Computed values

When one molybdenum atom on free-standing monolayer 1H-WSe₂ with oxygen in place of one selenium of the upper face is calculated with r²SCAN+rVV10 (remark: this method missed its lab check), the ETS − E_free atom for penetration through the sheet is 0.12 eV, the transition-state energy for passing through the sheet, relative to bulk Mo is 6.11 eV and the transition-state energy of through-layer migration, adatom on the pristine layer as reference is 0.84 eV.
When a Ga atom (bonded to 4 O at 1.78 to 1.97 Å) in amorphous Ga-Zn-O with Ga:Zn = 1:5 (pristine, quenched model 1) is calculated with r²SCAN (remark: such values missed their lab check; a learned potential made the glass), the NQCC C_Q for Ga-71 is 26.7 MHz and the asymmetry parameter of the nuclear quadrupole interaction is 0.34.
When As_{N}-Hᵢ in GaN (charge -1, Cs symmetry, local vibrational mode: the 3rd highest of 3) is calculated with PBEsol at r²SCAN's lattice, the harmonic frequency ω is 1152 cm-1.
When a C atom (in C2H5; bonded to 2 H and C, and to Si of the surface) of reacted ZnEt2 (split into C2H5Zn (on N and Si) and C2H5 (on Si)) on clean β-Si₃N₄(0001) surface (adsorbate coverage of 0.67 per nm²) is calculated with PBEsol ΔSCF on r²SCAN+rVV10 geometries (remark: not checked against measurements; the surface is metastable, as it has a lower form; other products may be lower), the core-level C 1s binding-energy shift (relative to C bonded to 2 H, C and Zn in gaseous ZnEt2) is -0.49 eV.
When a pair of neutral Rb and Ru atoms in vacuum (lowest state found, E(AB) − E(A) − E(B)) is calculated with scalar-relativistic ωB97M-V (remark: not checked against measurements), the pair potential V(r) at r = 0.7 Å is 796.3 eV, the pair potential V(r) at r = 0.8 Å is 494.3 eV, the pair potential V(r) at r = 0.9 Å is 307.3 eV, the pair potential V(r) at r = 1 Å is 190.9 eV, the pair potential V(r) at r = 1.1 Å is 120.2 eV and the pair potential V(r) at r = 1.2 Å is 76.31 eV.
We ran r²SCAN on an In atom (bonded to 5 O at 2.04 to 2.24 Å) in amorphous indium gallium zinc oxide with an atomic ratio of In:Ga:Zn = 1:2:1 (pristine, quenched model 1) (remark: such values missed their lab check, which had only other elements; a learned potential made the glass) and found that its nuclear quadrupole interaction constant C_Q(¹¹⁵In) is -372 MHz and its asymmetry parameter of the nuclear quadrupole interaction is 0.42.
When a pair of neutral Cr and Sn atoms in vacuum (head-on impact, CM-frame energies, lowest electronic state obtained) is calculated with scalar-relativistic LDA (remark: not checked against measurements), the internuclear separation at closest approach for E = 1 eV is 1.910 angstrom, the internuclear separation at closest approach for E = 3 eV is 1.803 angstrom, the internuclear separation at closest approach for E = 10 eV is 1.611 angstrom, the internuclear separation at closest approach for E = 30 eV is 1.384 angstrom, the internuclear separation at closest approach for E = 100 eV is 1.105 angstrom and the internuclear separation at closest approach for E = 300 eV is 0.843 angstrom.
We ran r²SCAN on an In atom (with a share of the trapped electrons; neighbours O at 2.12, 2.19, 2.27 and 2.44 Å; nearest metal Zn at 3.04 Å; 2.59 Å from the defect) at interstitial H (charge -1; as a hydroxyl; nearest metals Zn at 2.5 Å, Ga at 2.5 Å, In at 2.6 Å, Zn at 2.6 Å and Zn at 2.9 Å) in amorphous In-Ga-Zn oxide (In:Ga:Zn = 1:3:6) (remark: such values missed their lab check, which had only other elements; a learned potential made the glass; metals trap two of the electrons, and in HSE06 such forms are almost never as stable as charge +1; includes a lasting rearrangement of the glass) and found that its nuclear quadrupole interaction constant C_Q(¹¹⁵In) is -192 MHz and its asymmetry parameter of the nuclear quadrupole interaction is 0.41.
We ran HSE06 on r²SCAN geometries on an H atom (neighbours Ga at 1.57 Å (which has 4 O); nearest O at 2.74 and 2.82 Å) at an O vacancy holding one H (charge -1; as H on metal; the missing O was bonded to 1 In and 2 Ga; nearest metals Ga at 1.9 Å, In at 2.0 Å, Ga at 2.4 Å, Ga at 3.4 Å and Ga at 3.6 Å) in amorphous In-Ga-O with In:Ga = 1:5 (remark: such values missed their lab check, which had only other elements; a learned potential made the glass; metals trap two of the electrons, and in HSE06 such forms are almost never as stable as charge +1) and found that its quadrupolar coupling C_Q(²H) is 0.072 MHz and its asymmetry parameter of the nuclear quadrupole interaction is 0.06.
When the loss of one H atom from adsorbed CHOH to the Si/Ti-terminated Ti₅Si₃(0001) surface, leaving COH* and H* is calculated with harmonic transition-state theory on RPBE//rev-vdW-DF2 (remark: the program warned about an electronic state; its magnetic state may differ from rev-vdW-DF2's; the saddle is mainly another motion than the bond's breaking), the log10 kb (s⁻¹ per site, unit coverages) at 300 °C is -1.2.
When the asymmetric 94° grain boundary (-1 -2 1)/(-3 -2 5) in FeB-type TiSi is calculated with PBEsol + Landauer transport (remark: the same calculation in r2SCAN missed its lab check on pure metals' clean boundaries), the resistance–area product (RA) is 5.78 fΩ m², the average electron reflection coefficient, incident from the (1̄ 2̄ 1) grain is 59.2 %, the average electron reflection coefficient, incident from the (3̄ 2̄ 5) grain is 59.3 % and the Landauer conductance per unit area is 0.1026 ×10¹⁵ S/m².
We ran GGA-PBEsol on the coincidence interface of B20 CoSi(001) with TiN(001) (matched at 4:9 surface cells, rotated by 0°, TiN strained by -2.4% and -2.4%) (remark: not checked against measurements; an idealized interface; the interface was relaxed in a higher electronic state; its electronic or magnetic state is unsure) and found that its work of separation for cohesive failure in the CoSi, leaving its interfacial layer bonded to the other side is 3.21 J m⁻².
We ran PBEsol ΔSCF on r²SCAN+rVV10 geometries on a surface Ga atom (bonded to 3 O, and to F of the adsorbate; 1.4 Å below the adsorbate-free surface's top heavy atom) beside intact adsorbed BF3 on amorphous InGaZnO₄ bearing 6.9 OH groups per square nanometer (adsorbate coverage of 0.86 per nm²) (remark: its lab check passed, but had no case like this; one small patch, and a learned potential made the glass; the surface is metastable, as it has a lower form; partly dissociated, with a bond stretched by over 18%; its calibration, in a metal, may not carry over; a bond of the surface opens) and found that its BE(Ga 2p3/2) relative to E_vac of the surface prior to adsorption (single-line experimental calibration) is 1122.51 eV.
We ran r²SCAN ΔSCF on r²SCAN+rVV10 geometries on a C atom (bonded to 3 H and C; one of 2 alike) of intact adsorbed acetylacetone (enol) on Al(111) (clean surface) (adsorbate coverage of 0.91 per nm²) (remark: not checked against measurements; the hole is probably overscreened in this small cell) and found that its core-level C 1s binding-energy shift (relative to C bonded to 3 H and C in gaseous Hacac, 1.50 Å from its heavy neighbour, after adding the adsorbate-free surface's work function) is -1.54 eV and its final-state (screening) part of the C 1s shift (relative to C bonded to 3 H and C in gaseous Hacac, 1.50 Å from its heavy neighbour, after adding the adsorbate-free surface's work function) is -1.77 eV.
We ran r²SCAN+rVV10 on Ni(acac)2 adsorbed on bare NiSi(010), in the setting Pnma, whose b is the shortest axis (associative (non-dissociative) adsorption at 0.44 nm⁻²) (remark: the thin slab distorts; the surface is metastable, as it has a lower form) and found that its substrate deformation energy E_def,sub is 0.51 eV, its adsorbate deformation energy is 3.63 eV, its interaction term of the adsorption energy, with adsorbate and surface in their deformed geometries is -7.53 eV and its nonlocal dispersion contribution to the adsorption energy is -1.07 eV.
When V_{S}-Hᵢ in cubic ZnS (ground-state configuration in each charge state) is calculated with HSE06 (remark: the pair may not be bound; not checked against measurements), the formation energy change ΔE_form at the VBM for defect charge +3 and a -1.5% hydrostatic change in cell volume is 265 meV, the formation energy change ΔE_form at the VBM for defect charge +3 and a +1.5% hydrostatic change in cell volume is -266 meV, the strain-induced change in formation energy of the defect in charge state +3 with the Fermi level at the valence band maximum, most favourable orientation, (001) biaxial strain of -2% is 399 meV, the strain-induced change in formation energy of the defect in charge state +3 with the Fermi level at the valence band maximum, most favourable orientation, (001) biaxial strain of +2% is -54 meV, the ΔE_form (-1% strain, uniaxial stress ∥ [110], q = +3, EF at VBM, most stable orientation) is 182 meV and the ΔE_form (+1% strain, uniaxial stress ∥ [110], q = +3, EF at VBM, most stable orientation) is -13 meV.
We ran HSE06-D3(BJ)//r²SCAN+rVV10 on the reaction Ru(acac)2(CO)2 → Ru(acac)2(CO)* + CO (Ru(acac)2(CO)2 = bis(acetylacetonato)dicarbonylruthenium) on methylated a-SiO₂ (SiOCH model) with 2.8 Si-CH₃ and 1.4 OH per nm² (cell footprint 1.45 nm²) (remark: r2SCAN+rVV10 missed its lab check on barriers; one patch of a glass that a learned potential made; the slab may have a lower form) and found that its transition-state energy relative to the adsorbed state is 1.69 eV and its transition-state energy relative to the separated reactants is 0.51 eV.
When an O atom (bonded to 4 Al at 1.86 to 2.25 Å; 3.2 Å into the amorphous Al2O3 from the interface at the N face (000-1) of Al0.25Ga0.75N) in a stack of Al₂O₃/Al₀.₂₅Ga₀.₇₅N(0001) is calculated with HSE06 (remark: one small model of the interface; the glass has partly ordered), the O IAO charge (ground state) is -0.87 e.
When the gas-phase reaction As(OEt)3 → As(OEt)2 + OEt is calculated with r²SCAN-D4//PBE0-D3(BJ) (remark: not checked against measurements), the BDE_298 is 302.7 kJ mol⁻¹.
We ran r²SCAN on the point defect Cl_{Si} in Si (remark: may be far off, from a poor partition) and found that its Bader charge of the Cl atom in charge state +2 is -0.70 e, its Bader charge of the Cl atom in charge state +1 is -0.71 e and its Bader charge of the Cl atom in charge state 0 is -0.77 e.
We ran B2GP-PLYP-D3(BJ)//ωB97X-D3(BJ) on the gas-phase dissociative ionization e⁻ + PH2Me → PHMe⁺ + H + 2 e⁻ (remark: not checked against measurements) and found that its reaction threshold energy from thermochemistry at 0 K is 12.02 eV.
When the gas-phase dissociation Al(nPr)Cl → Al(nPr) + Cl is calculated with r²SCAN-D4//ωB97X-D3(BJ) (remark: not checked against measurements), the bond dissociation energy at 0 K is 4.03 eV.
When the CH₃NCH–TiSi₂(131) adsorption system (Strukturbericht C54 substrate, Si/Ti termination, Miller indices in the a < b < c setting) is calculated with rev-vdW-DF2 (remark: this method missed its lab check), the formation energy referenced to gas-phase CH₄, NH₃ and H₂ is 1.23 eV.
When a pair of neutral Ti and Cr atoms in vacuum (lowest electronic state found, unrestricted calculation) is calculated with scalar-relativistic MP2 (remark: unlike r2SCAN's), the difference between the numbers of majority- and minority-spin electrons at 1.3 Å is 0.00 and the difference between the numbers of majority- and minority-spin electrons at 1.8 Å is 0.00.
When V_{Zn}-Hᵢ in ZnO (charge +1, spin 1, about Cs symmetry, nucleus: O with 4 Zn at 1.95 to 1.98 Å, 3.04 Å from the atom with the most spin, mean of 2 alike) is calculated with HSE06, the smallest-magnitude principal value of the ¹⁷O hyperfine tensor is 1.10 MHz, the ¹⁷O principal hyperfine coupling constant (middle by magnitude) is 1.15 MHz, the ¹⁷O HFC principal value Aii (greatest in magnitude) is -7.88 MHz and the core-polarization contribution to the ¹⁷O isotropic hyperfine coupling constant is 2.51 MHz.
We ran optB88-vdW//rev-vdW-DF2 on Mo(CO)₆ on Si-terminated tetragonal MoSi₂(112) with 15.7 preadsorbed Si atoms/nm² (1.65 nm² of surface per periodic cell) (remark: the same calculation in rev-vdW-DF2 missed its lab check on clean surfaces; the surface itself rearranges; the layer rearranges into a lower form than its reference; the search may have missed a lower arrangement of the layer; the layer is metastable) and found that its energy of adsorption (negative = exothermic) is -1.51 eV.
When a Zn atom (bonded to 4 O; 2.40 Å from the defect) at an O vacancy (charge +2; the missing O was bonded to 1 In, 1 Ga and 2 Zn; nearest metals Zn at 2.4 Å, Zn at 2.4 Å, Ga at 2.6 Å, Zn at 3.3 Å and Ga at 3.4 Å) in amorphous In-Ga-Zn oxide (In:Ga:Zn = 1:1:2) is calculated with r²SCAN (remark: not checked against measurements; a learned potential made the glass; includes a lasting rearrangement of the glass; without the cell's charged background, about 0.2 eV higher per unit of positive charge; with the core hole its sign may differ), the Zn 1s binding energy shift in the initial-state approximation, relative to the Zn mean in the pristine film is 0.06 eV and the initial-state zinc 1s core-electron binding energy minus that of the same atom without the defect is -0.11 eV.
We ran scalar-relativistic ωB97M-V on a pair of neutral Li and W atoms in vacuum (lowest state found, E(AB) − E(A) − E(B)) (remark: not checked against measurements; lacks spin-orbit coupling, which matters here) and found that its pair potential V(r) at r = 2.2 Å is -1.272 eV.
When a single molybdenum adatom on Co(0001) whose surface layer is a quarter Mn is calculated with RPBE (remark: the added element's arrangement is assumed), the shortest distance to an Co atom at the most stable adsorption site is 2.23 angstrom, the adatom z coordinate at its ground-state site, with the clean surface's topmost atom at z = 0 is 1.30 angstrom, the QTAIM (Bader) charge at the minimum-energy site is 0.27 e and the abs(ms) of the adatom from Hirshfeld partitioning, lowest-energy adsorption site is 0.93 μ_B.
When the reaction BH3(g) → BH2* + H* (dissociative adsorption) at two bonded surface atoms (bare Ge and bare Ge) on otherwise hydrogen-terminated Ge(110) surface (cell cross-section 1.36 nm² parallel to the surface) is calculated with RPBE//r²SCAN+rVV10 (remark: r2SCAN+rVV10 missed its lab check on barriers), the energy barrier measured from the start of the path is 0.30 eV, the transition-state energy relative to the separated reactants is -0.37 eV and the energy barrier of the reverse step is 0.33 eV.
We ran r²SCAN-D4/SMD//B3LYP-D4 with no outer waters on the anation of aqueous [MoF₄(H₂O)₂] by F⁻ to give [MoF₅(H₂O)]⁻ and H₂O (remark: the same calculation in ωB97M-V/SMD missed its lab check; the method's mean absolute error on like measurements is 8.8 log units; a structure keeps a stray imaginary mode) and found that its log₁₀ K_bind (25 °C) is 19.7.
We ran r²SCAN-D4//ωB97X-D3(BJ) on the gas-phase EI fragmentation CCl₂I + e⁻ → [CClI]⁺ + Cl + 2e⁻ (remark: not checked against measurements) and found that its reaction threshold energy from thermochemistry at 0 K is 11.52 eV.